DFT results

According to r2SCAN+rVV10, SiH2Cl2 on the bare rhenium (0001) surface (0.95 intact molecules per nm²) (remark: partly dissociated, with a bond stretched by over 18%; at best metastable, as a reacted form is lower in r2SCAN+rVV10) has a shortest Si-Re bond length between adsorbate and surface of 2.43 angstrom, a shortest Cl-Re bond length between adsorbate and surface of 2.66 angstrom, a shortest H-Re bond length between adsorbate and surface of 1.77 angstrom, a largest Si-H bond length change, adsorbed minus free molecule of 0.281 angstrom and a largest Si-Cl bond length change, adsorbed minus free molecule of 0.120 angstrom.